Al vacancy close to the SiO2/Al0.25Ga0.75N interface for the two polar orientations of Al0.25Ga0.75N, 5.8 Å into the Al0.25Ga0.75N from interface 1, the metal face, (0001), of Al0.25Ga0.75N against SiO2, at a site bonded to 4 N
functional: r²SCAN
remark: one site in one model; a metastable level in HSE06; the defect moves or rebonds away from this site; not converged with the cell's size; an unsure charge correction; the same calculation in HSE06 missed its lab check
transition level above valence band of Al0.25Ga0.75N (+3/+2): 0.73 eV

amorphous In2O3, reaction In-O + H2S → In-SH + H-O of one molecule with one In-O bond, at one 2.1 Å bond picked as typical, with the attacked In bonded to 5 O, and the leaving O to 4 In at angles of 99°, 106° and 126° to the bond
functional: r²SCAN+rVV10
remark: a learned potential made the glass; other bonds change too; includes a lasting rearrangement of the glass
zero-point correction to the energy of the molecule beside the bond before it reacts (relative to the free gas and the empty glass): 0.13 eV
zero-point correction to the transition-state energy (relative to the free gas and the empty glass): 0.07 eV
zero-point correction to the reaction energy (from the free gas and the empty glass): 0.20 eV

reaction Ti(CH3)2Cp2* → Ti(CH3)2(Cp)* + (Cp)* on Si-terminated C54-TiSi2(111) precovered with 2.8 (Cp) per nm², 1.82 nm² cell
functional: harmonic transition-state theory on RPBE//rev-vdW-DF2
remark: may be too fast, as any rise to the separated fragments isn't counted; the reactant is unbound in this method, so this means little
log10 of the forward rate constant in s⁻¹ (200 °C): -17.0
log10 of the forward rate constant in s⁻¹ (300 °C): -11.9
log10 of the forward rate constant in s⁻¹ (400 °C): -8.3

corundum (Al2O3), (Ga_Al–C_O) defect complex, in its lowest form at each charge
functional: HSE06
remark: the supercell may bias an open shell's anisotropy; not checked against measurements
lowest principal value of the elastic dipole (positive if it expands the crystal) (charge -1, Fermi level at the valence band top): 7.5 eV
middle principal value of the elastic dipole (positive if it expands the crystal) (charge -1, Fermi level at the valence band top): 19.0 eV
highest principal value of the elastic dipole (positive if it expands the crystal) (charge -1, Fermi level at the valence band top): 21.0 eV

(111)-oriented polar orthorhombic ZrO2 (space group Pca2_1) between short-circuited (0001)-oriented ruthenium electrodes, 10 cation planes thick, hcp Ru strained to fit the film, abrupt single-domain model, polarization counted from cubic fluorite
functional: PBEsol with a finer k-mesh on r²SCAN+rVV10 geometries
remark: the same calculation in HSE06 missed its lab check
electron barrier (interface that the polarization points away from): 1.38 eV
electron barrier (interface that the polarization points toward): 1.60 eV
hole barrier (interface that the polarization points away from): 2.44 eV
hole barrier (interface that the polarization points toward): 2.22 eV

clean (-111) face of HfO2 in the monoclinic phase, surface O atom (bonded to 2 Hf, and to Si of the adsorbate; 0.1 Å above the adsorbate-free surface's top heavy atom) beside the adsorbed product of the step SiH(NMe2)3 → SiH(NMe2)2* + NMe2*, coverage 0.76 per nm²
functional: r²SCAN on r²SCAN+rVV10 geometries
remark: the product may have lower forms
Bader charge of O (ground state): -1.50 e
Bader charge of O (with the core hole, counting its charge): -0.88 e

amorphous In-Zn mixed oxide with a molar In-to-Zn ratio of 2:1, O atom (bonded to 4 In; 2.89 Å from the defect) at interstitial H (charge -1; as H on metal; nearest metals In at 1.9 Å, In at 1.9 Å, In at 2.5 Å, In at 3.1 Å and In at 3.4 Å)
functional: LAK on r²SCAN geometries
remark: such values missed their lab check; a learned potential made the glass; the structure isn't a minimum in HSE06; usually not the lowest form at this charge; includes a lasting rearrangement of the glass
quadrupole coupling C_Q of ¹⁷O: -1.95 MHz

(0001)-oriented α-quartz (SiO2) with 9.7 × 10¹⁴ geminal surface hydroxyls per cm², etch step (*O)2SiF2 + HCl(g) + NH3(g) → (*O)SiClF2 + *OH + NH3(g) (HCl breaking the Si-O back bond, with NH3 as the proton's relay), 1.44 nm² cell
functional: HSE06-D3(BJ)//r²SCAN+rVV10 with a CCSD(T) cluster correction
remark: r2SCAN+rVV10 missed its lab check on barriers; a better way to the gas may need less; a higher saddle may lie on the way; a proton is already shared or passed in the adsorbed state; the saddle covers only a later part of the step
overall barrier (largest rise from any state to a later one, desorption included): 2.13 eV

CuAl2 (I4/mcm), isolated 0.37 nm thick (101) slab, 6 atomic layers, both faces Al-terminated and cut 0.34 Å above the next Cu layer, 300 K, current along [010]
functional: RPBE on rescaled r²SCAN geometries
remark: not checked against measurements
ratio to the bulk's conductivity (at the same constant relaxation time): 0.616

formation of [InBr2(H2O)4]⁺ from [InBr(H2O)5]²⁺ and Br⁻ in water with loss of H2O
functional: DLPNO-CCSD(T)/CBS//B3LYP-D4 plus ωB97M-V/SMD solvation with no outer waters
remark: the same calculation in ωB97M-V/SMD missed its lab check; the method's mean absolute error on like measurements is 9.5 log units
log10 of the binding constant at 25 °C: 11.5

amorphous In-Ga-Zn oxide (In:Ga:Zn = 3:2:1), Ga atom (with a share of the trapped electrons; neighbours O at 1.87, 1.93, 1.98 and 2.24 Å; nearest metal In at 2.58 Å; 1.64 Å from the defect) at an O vacancy (charge 0; the missing O was bonded to 1 In, 2 Ga and 1 Zn; nearest metals In at 1.6 Å, Ga at 1.6 Å, Ga at 2.7 Å, Zn at 3.1 Å and Ga at 3.2 Å)
functional: r²SCAN
remark: not checked against measurements; a learned potential made the glass; the structure isn't a minimum in HSE06; with the core hole its sign may differ
initial-state Ga 1s binding-energy shift (relative to its element's mean in the defect-free film): -0.05 eV
initial-state Ga 1s binding-energy shift (relative to the same atom without the defect): -0.12 eV

NiCl2(ad) → NiCl(ad) + Cl(ad) on Ni-terminated δ-Ni2Si(100) (axis lengths b < a < c) with Ni precoverage 22.9 nm⁻², 1.05 nm² cell
functional: harmonic transition-state theory on RPBE//rev-vdW-DF2
remark: no saddle was found on the path
log10 of the backward rate constant in s⁻¹ (300 °C, per site at unit coverages): 10.6
log10 of the reaction probability per collision from the gas (300 °C): 0.0